First-principles data

At the DFT-HSE06 level, CsNaCuAs in #11 shows a calculated least direct gap of 1.69 eV and a calculated band gap with spin-orbit coupling of 1.24 eV.